Crystal  Space group  Case  Theory  Result
Al₂NP (110) surface  Pmc2₁  15.1 Å film  HSE06 hybrid DFT  average distance from each atom to its closest neighbor 1.982 angstrom; extent of the slab's atomic coordinates along the surface normal 13.88 angstrom; shortest interatomic distance 1.764 angstrom
SrSn₄  C2/c  Sb incorporated on the Sn sublattice (11-fold site), 1 in 24  r2SCAN meta-GGA  substitutional energy -0.14 eV
LaPd₂Ge  Pnma  Cd incorporated on the Pd sublattice, 1 in 16  GAM  density of states within about 0.4 eV of the Fermi energy 0.534 states/eV per atom
zinc-blende cadmium sulphide  F4̄3m  Te incorporated on the S sublattice, 1 in 16  r2SCAN meta-GGA  lattice parameter along the a axis 5.918 angstrom; doped-site bond distance d_avg, averaged over the 4 nearest neighbours 2.781 angstrom; volume change per atom 2.078 %